Simulation summary

Calculations on Cd2CaCs2S4 (C2/m, No. 12) with r2SCAN yield an average first-shell bond length around the S site of 2.575 Å.
Calculations on rhenium diboride (ReB2) (R-3m, No. 166) with revTPSS yield a calculated band gap E_g of 0.0 eV.
Calculations on V2WS2Se4 (Cm, No. 8) with rVV10 yield a total magnetic moment per atom of 0.1 Bohr magnetons per atom.
Calculations on Al3PAs2 (Imm2) (-3% biaxial strain in the (001) plane) with rSCAN yield a calculated minimum direct energy gap of 1.864 eV.
With MACE-MPA-0 (machine-learned potential), we obtain for Ni6ZrSi4 (P-6m2, No. 187) a frequency of the lowest Γ-point optical mode (negative values denote imaginary frequencies) of 106.5 cm^-1.
With LDA (VWN), we obtain for Y2ScGa6 (P6/mmm) a calculated band gap E_g of 0.0 eV.
With HISS, we obtain for ScLuTe2BrCl (Pmm2, No. 25) a calculated minimum direct energy gap of 2.020 eV.
With LDA, we obtain for MgZnO2 (P-3m1) (+1% uniaxial strain along [0001], other dimensions held) a calculated band gap E_g of 2.3 eV. As measured, Mg0.5Zn0.5O (alloy) has a band gap of 4.5 eV (film, metastable solid solution).